crystal; space group; system; method; result; observed
Cs2HgGeTe4; Fddd; -; r2SCAN+rVV10; "crystallographic density Dx 5.21 g/cm³; energy above the convex hull of competing phases 50 meV per atom; E_coh 2.66 eV/atom"; -
Ba2MoO5; Pna21; -; DFT (r2SCAN); incompressibility 68 GPa; -
CrTc2C2; P63/mmc; (10-11) surface, no spin; DFT (r2SCAN); work function φ 4.83 eV; -
rhombohedral magnesium carbodiimide; R-3m, no. 166; -; DFT (r2SCAN); enthalpy of formation -0.75 eV/atom; formation enthalpy = -61 kcal/mol (298 K)
rhombohedral lead hafnium tin oxide (Pb4HfSn3O12); R3, no. 146; -; r2SCAN+rVV10; enthalpy of formation -1.92 eV/atom; -
rhombohedral bismuth orthoborate; R-3c, no. 167; -; hybrid DFT (HSE06); calculated VBM–CBM gap 3.73 eV; -
Sc2Ru3In; P-3m1; -; DFT (r2SCAN); enthalpy of formation -0.42 eV/atom; -
hexagonal B5CMg3; P-6m2, no. 187; spin-orbit: if heavy; isotropic Eliashberg theory in r2SCAN; isotropic Eliashberg Tc (r2SCAN, SOC-corrected where applicable) 4.9 K; -
triclinic magnesium zinc tin antimonide (Mg5ZnSn6Sb12); P1, no. 1; -; DFT (r2SCAN); "crystallographic density Dx 4.77 g/cm³; energy above the convex hull of competing phases 8 meV per atom; E_coh 2.70 eV/atom"; -
orthorhombic potassium copper cadmium telluride (KCuCdTe2); Pnma, no. 62; -; DFT (r2SCAN); atomic volume 28.8 Å³/atom; -
Zr2O3; P42/nmc; -; DFT (r2SCAN); atomic volume 11.3 Å³/atom; -
TlCuIn2Te4; I-4; -; DFT (r2SCAN); enthalpy of formation -0.28 eV/atom; -
cubic titanium zinc nitride (Ti3ZnN); Pm-3m, no. 221; -; r2SCAN, from the Fermi surface; mean plasma energy ħω_p 3.12 eV; -
orthorhombic lithium mercury gallium telluride (LiHgGaTe3); C2221, no. 20; -; r2SCAN+rVV10; enthalpy of formation -0.53 eV/atom; -
monoclinic OSc2Se2; C2/m, no. 12; temperature: 300, carriers: electrons, doping: 19; phonons at Γ and the response to a field (r2SCAN+rVV10); "AMSET input static dielectric constant ε0 19.5; polar phonon effective energy ħω_eff 43 meV"; -
SrCa3Al3Si5; P3m1; -; linear response in r2SCAN; total EPC strength 0.93; -